Computed values

DFT (PBEsol) gives CdHg₂Te₃ [Cmc2₁, #36] a polycrystalline transverse sound velocity of 1.371 km s⁻¹ and a Debye temperature ΘD from the average sound velocity of 141.1 K.

PBEsol+U predicts that the (010) surface of MgCu2SiSe3Te [Cm] (16.3 Å film) (remark: doubtful: it includes the strain energy of another functional's geometry) has a surface energy per unit area of 0.53 J m-2.

r2SCAN meta-GGA predicts that FeCd₆ [Cmcm, #63] has a reflectivity R(λ = 589 nm) of 68.58 %, a n(589 nm) of 3.007, a 589 nm extinction coefficient of 4.714, a n(193 nm) of 0.348 and a 193 nm extinction coefficient of 1.624.

r2SCAN+rVV10 gives a Ti₃MoCo₂(101) slab [P4/mmm, #123] (film 5.7 angstroms in thickness) a D(E) averaged from about 0.2 eV below to about 0.2 eV above EF of 1.084 states/eV per atom.

DFT-LDA gives Hf_V in V₄Cr₃Ir [P4/mmm, #123] (1 out of 16) (remark: doubtful: it includes the strain energy of another functional's geometry) a substitution energy of 0.74 eV.

optB88-vdW gives Pt_Ir in Y₂IrPd₃Ga₄ [P4̄m2, #115] (1 out of 4) (remark: doubtful: it includes the strain energy of another functional's geometry) a substitution energy of -0.48 eV.

HISS+SOC predicts that the (10-10) surface of RbMo3Se3 [P63/m] (8.0 Å film) (remark: doubtful) has an electron work function of 3.32 eV.

MGGAC predicts that a (001) thin film of TiSe₂ (thickness: approx. 8 Å) has an IP of 5.86 eV.